Crystal; Case; Theory; Remark; Result
amorphous SiO2 with 2.1 OSiMe3 and 2.1 OH per nm²; one impact of a neutral 50 eV Ar atom, incident along the normal, aimed at a point 0.1 Å from the highest Si atom, on a line that passes 1.55 Å from H 1.8 Å above the top and 1.67 Å from H 1.9 Å above the top, slab at 0 K, depths below the host's highest atom, negative above it; r2SCAN molecular dynamics; "one trajectory, not a mean; a learned potential made the glass"; "projectile depth position (t = 0.8 fs) -4.37 angstrom; projectile depth position (t = 5 fs) -3.72 angstrom; projectile depth position (t = 9.2 fs) -3.07 angstrom; projectile depth position (t = 13.4 fs) -2.43 angstrom; projectile depth position (t = 17.8 fs) -1.81 angstrom; projectile depth position (t = 23.5 fs) -1.19 angstrom"
fluorinated m-HfO2(-111) (18.3 F/nm²); one impact of a neutral 75 eV Ar atom, projectile launched perpendicular to the surface, aimed to miss fluorine at height 1.0 Å by 1.14 Å and hafnium at depth 0.5 Å by 1.30 Å, 0 K substrate, negative depths lie above the highest host atom; r2SCAN molecular dynamics; one trajectory, not a mean; "projectile depth position (t = 0.7 fs) -4.00 angstrom; projectile depth position (t = 4.1 fs) -3.35 angstrom; projectile depth position (t = 7.5 fs) -2.70 angstrom; projectile depth position (t = 11 fs) -2.05 angstrom; projectile depth position (t = 14.7 fs) -1.41 angstrom; projectile depth position (t = 18.8 fs) -0.79 angstrom"
freestanding monolayer h-BN; one impact of a neutral 5 eV H atom, normal impact, line of incidence missing the top B by 0.71 Å and the top N by 0.73 Å, substrate at 0 K, z measured downward from the highest host atom, z < 0 above; r2SCAN molecular dynamics; one trajectory, not a mean; "projectile depth position (t = 14.2 fs) -1.62 angstrom; projectile depth position (t = 16.7 fs) -2.24 angstrom; projectile depth position (t = 19.1 fs) -2.86 angstrom"
dimerized Si0.5Ge0.5(100) (2×1) with one Cl adsorbed on every dimer atom; one impact of a neutral 50 eV Ar atom, tilted 75° from normal incidence, impact parameter 1.85 Å relative to Cl 1.9 Å above the top and 1.08 Å relative to Cl 2.0 Å above the top, 0 K, depth referenced to the highest host atom (negative above); r2SCAN molecular dynamics; one trajectory, not a mean; projectile depth position (t = 180.9 fs) -5.74 angstrom
a-Si3N4 with F and NH (rearranged structure); one impact of a neutral 15 eV Ar atom, incident at 0° to the surface normal, trajectory 1.77 Å from H (height 0.7 Å above the top) and 1.30 Å from a top-level N, 0 K slab, depth zero at the host's highest atom and increasing inward; r2SCAN molecular dynamics; "one trajectory, not a mean; a learned potential made the glass"; "projectile depth position (t = 55.3 fs) -0.20 angstrom; projectile depth position (t = 76.3 fs) -0.28 angstrom; projectile depth position (t = 118.3 fs) -0.87 angstrom; projectile depth position (t = 137.8 fs) -1.32 angstrom; projectile depth position (t = 157.3 fs) -1.83 angstrom; projectile depth position (t = 196.3 fs) -2.87 angstrom"